Computed values

Within r2SCAN+rVV10, a TaN(10-11) (P-6m2)/orthorhombic CuSbS2(001) stack (remark: this method failed a lab check: work of separation) is found to have a work of separation per unit area of 3.39 J/m2.

Within r2SCAN+rVV10 with HSE06 band edges, P-3m1 Ta2C(01-11) on P42/mnm GeO2(100) (remark: this method failed a lab check: a barrier's change between two metals on one substrate) is found to have an electron Schottky barrier of 0.16 eV and a hole Schottky barrier of 3.59 eV.

Fm-3m Ni(100) on Cmc21 K2S3(010) was studied in r2SCAN+rVV10 with HSE06 band edges (remark: this method failed a lab check: a barrier's change between two metals on one substrate), where its electron Schottky barrier equals 0.57 eV and its hole Schottky barrier equals 1.80 eV.

Ni3Ir on an amorphous SiO2 substrate was studied in r2SCAN (remark: a learned potential made the glass), where its effective work function equals 4.526 eV, its work function of the metal surface exposed by separating the interface equals 4.604 eV and its work per unit area to separate the interface without relaxation equals 0.908 J/m2.

a hexagonal Pt2B(0001)/hexagonal Zr(0001) stack was studied in r2SCAN+rVV10, where its work of separation per unit area equals 4.67 J/m2, its minimum distance across the interface d_min equals 2.62 Å and its CPD equals 1.04 eV.

Within r2SCAN+rVV10 with HSE06 band edges, monolayer MoSe2 on Re(0001) (remark: this method failed a lab check: a barrier's change between two contacts, against spectra) is found to have an electron Schottky barrier of 0.675 eV and a hole Schottky barrier of 1.13 eV.

Within r2SCAN+rVV10, the ZnO(10−10)–Rh(111) interface is found to have an interface spacing of 2.09 Å.

Within r2SCAN+rVV10, V(110) on KCl(110) (rock salt structure) (remark: this method failed a lab check: a work of adhesion's change between two substrates) is found to have an interface separation energy of 0.68 J/m2, an adhesion energy Wad (capped at twice the metal's surface energy) of 0.68 J/m2 and a wetting angle of 140 degrees.

In(101) on Ni2Si(100) (Co2Si structure) was studied in r2SCAN+rVV10, where its interface separation energy equals 2.15 J/m2, its adhesion energy Wad (capped at twice the metal's surface energy) equals 1.03 J/m2, its wetting angle equals 0 degrees and its interface spacing equals 1.73 Å.

crystalline WZr on an amorphous HfO2 substrate was studied in r2SCAN (remark: a learned potential made the glass; this method failed its lab check), where its effective work function equals 3.478 eV.

the Si(001)/Nb5Si3 interface, with segregated Al was studied in r2SCAN with HSE06 band edges (remark: this method failed its lab check), where its electron Schottky barrier equals 0.40 eV and its hole Schottky barrier equals 0.72 eV.

Within r2SCAN+rVV10, P-4m2 InGaAs2(112) [zincblende (110)] on P-4m2 AlInP2(112) [zincblende (110)] is found to have a work of separation per unit interface area of 1.74 J/m2, a closest atomic contact across the interface of 2.38 Å and an interface dipole energy of -0.07 eV.